DFT results

compound, space group, case, functional, remark, result
InGaAl2AsSb3, Pm, "+2% strain along [010], no Poisson relaxation", r2SCAN, -, ΔE vs. the undeformed cell 3.473 meV atom⁻¹; axial stress under uniaxial loading (tensile positive) 1.911 GPa
Li4AgF5, C2/m, "biaxial ε∥ = -1.5%, (001) plane", PBEsol, -, ΔE vs. the undeformed cell 2.108 meV atom⁻¹; mean in-plane stress (negative in compression) -1.845 GPa
AuScSe2, P3m1, "biaxial ε∥ = -1.2%, (11-20) plane", PET-OMAD-S (machine-learned potential), -, ΔE vs. the undeformed cell 0.720 meV atom⁻¹; mean in-plane stress (negative in compression) -0.385 GPa
ZrNbMn, Imma, +0.8% uniaxial strain along [001], SevenNet-0 (machine-learned potential), doubtful: it relaxed to a cell whose proportions differ from the given one's by over 8%, ΔE vs. the undeformed cell 0.144 meV atom⁻¹; axial stress under uniaxial loading (tensile positive) 0.323 GPa
HfSe2, -, "atomically thin sheet, biaxial strain ε∥ = +0.8%", PBEsol, -, "ΔE vs. the undeformed cell 1.265 meV atom⁻¹; average in-plane stress σ2D (+ tensile, − compressive) 0.676 N/m"
CuPt-ordered InGaSb2, R3m, -1.6% biaxial strain in the (0001) plane, PBE, -, ΔE vs. the undeformed cell 5.518 meV atom⁻¹; mean in-plane stress (negative in compression) -1.525 GPa
In2Ga3AlN6, Pm, "biaxial ε∥ = -0.75%, (001) plane", PET-OMat-S (machine-learned potential), -, ΔE vs. the undeformed cell 1.396 meV atom⁻¹; mean in-plane stress (negative in compression) -2.418 GPa
Sr2TiSnO6, I4/m, -0.75% uniaxial strain parallel to [001], rigid-ion Morse (force field), doubtful, ΔE vs. the undeformed cell 0.462 meV atom⁻¹; axial stress under uniaxial loading (tensile positive) -1.557 GPa